DFT results

scalar-relativistic r²SCAN run on an isolated pair of neutral Li and Kr atoms, lowest electronic state found, positive if the Kr end is positive finished: dipole moment μ at an interatomic distance of 0.1 Å = 1.20 D, dipole moment μ at an interatomic distance of 0.125 Å = 0.74 D, dipole moment μ at an interatomic distance of 0.15 Å = 0.51 D, dipole moment μ at an interatomic distance of 0.2 Å = 0.45 D, dipole moment μ at an interatomic distance of 0.25 Å = 0.66 D, dipole moment μ at an interatomic distance of 0.3 Å = 0.83 D
optB88-vdW//r²SCAN+rVV10 run on bare Ru(0001), tricarbonyl(trimethylenemethane)ruthenium adsorbed on a full inhibitor layer of butanal (bound by butanal → C4H7O* + ½ H2; 3.8 per nm²), 1.57 nm² cell (remark: not checked against measurements) finished: E_ads of the molecule (negative = bound) = -0.73 eV
ωB97M-V//ωB97X-D3(BJ) run on electron-impact ion-pair formation from gas-phase InF(OH)2 giving In(OH)2⁺ and F⁻ (remark: not checked against measurements) finished: 0 K thermochemical limit for the reaction = 8.95 eV
GGA-PBEsol run on Ca-Hf co-doped wurtzite AlN with 12.5% Ca and 12.5% Hf on the cation sites, stress-free, one Al36Ca6Hf6N48 SQS, most favourable unconstrained ferroelectric reversal path identified in a cell of 48 f.u. (remark: not checked against measurements) finished: barrier height for polarization switching = 57.5 meV per formula unit
HSE06 on r²SCAN+rVV10 geometries run on freestanding (110)-oriented nonpolar Pbcn HfO2 thin film with a thickness of 2 cation layers, clean slab, indexed to a 4.9 × 5.7 × 5.2 Å bulk cell (remark: not checked against measurements; the k-mesh can miss a band edge) finished: E_vac − E_CBM(bulk) averaged over both faces = 1.36 eV
r²SCAN ΔSCF on r²SCAN+rVV10 geometries run on α-cristobalite SiO2(101) surface with 4.9 single silanol groups per nm², surface O atom (bonded to Si, and to Mo of the adsorbate; 0.4 Å below the adsorbate-free surface's top heavy atom) beside the adsorbed product of the step O-H* + Mo(NtBu)2(NMe2)2 → O-Mo(NtBu)2(NMe2)* + HNMe2, adsorbate coverage of 0.61 per nm² (remark: its lab check passed, but had no case like this; the product may have lower forms) finished: BE(O 1s) relative to E_vac of the surface prior to adsorption (single-line experimental calibration) = 536.61 eV, O 1s core-level shift with respect to the substrate line = -1.36 eV, initial-state contribution to the substrate-referenced oxygen 1s binding-energy shift = -0.39 eV, O 1s core-level shift from the substrate line (final-state part only) = -0.97 eV
rev-vdW-DF2 run on anatase-type TiO2 with a clean exposed (101) plane, ordered monolayer of the carboxylic acid C7H6O2 (R-COOH → RCOO* + H*, R = phenyl, H* on a surface anion), 2-molecule cell, 5.17 molecules/nm² (remark: this kind of calculation missed its lab check; such changes were mostly too negative; protons moved, so the layer isn't quite the equation's product) finished: ΔΦ (vacuum level shift, no band bending) = -2.13 eV
r²SCAN+rVV10 run on Cr adatom on free-standing monolayer 2H-MoS2 (remark: such values missed their lab check) finished: (+/0) defect level above the top of the valence band = 1.20 eV, donor ionization energy (+/0) = 0.57 eV, (+1/0) charge transition level relative to the vacuum level = -4.96 eV